First-principles data

DFT (r2SCAN) predicts that Zr5Ti3O4 in Cm has a mean distance from Ti to its 3 nearest neighbours of 2.213 Å and a mean distance from Zr to its 3 nearest neighbours of 2.289 Å.